Calculations on LiY5Sn3 in P6_3/mcm with GGA-PBE yield a formation energy of -0.62 eV atom⁻¹.

With PET-OMat, we obtain for ThVO4 in I4_1/amd (temperature: 1200) a spread in axial thermal expansivity (largest minus smallest) from 300 to 1200 K, by molecular dynamics with a foundation-model potential of 3.5 ×10⁻⁶ K⁻¹.

With GGA-PBE, we obtain for Na3CrO4 in Pmn2_1 a theoretical density of 2.52 g/cm3, an energy above the convex hull of competing phases of -36 meV per atom, a cohesive energy of 4.34 eV atom⁻¹ and a Fermi-level density of states of 0.97 per eV per atom.

With r2SCAN+U, we obtain for Ni2(PO4)F in P-1 a formation energy of -1.97 eV atom⁻¹.

With r2SCAN+rVV10, we obtain for Cs2TaBr6 in Fm-3m a maximum atomic magnetic moment μ_max of 0.62 Bohr magnetons, a μ_0M_s of 0.04 T and a min(E_non-FM) − EFM of 4 meV per magnetic atom.

Calculations on BiCuOTe in P4/nmm with r2SCAN+rVV10 yield a volume of 19.2 Å³/atom.

Calculations on KTl4Te3 in I4/mcm with r2SCAN+rVV10 yield a volume of 32.7 Å³/atom.

With r²SCAN, we obtain for Mn3CrO8 in P1 a volume of 10.0 Å³/atom.

With r2SCAN+rVV10, we obtain for Co2TaTe2 in Pnma a magnetic moment per atom of 0.00 μB per atom.

Calculations on YbLu2F8 in Cm with r²SCAN yield a volume of 12.4 Å³/atom.

With r2SCAN+rVV10, we obtain for Ba3TeS2 in P-3m1 a magnetic moment per atom of 0.00 μB per atom.

Calculations on Ba2NiNbO6 in R-3m with r2SCAN+U yield a volume of 13.9 Å³/atom.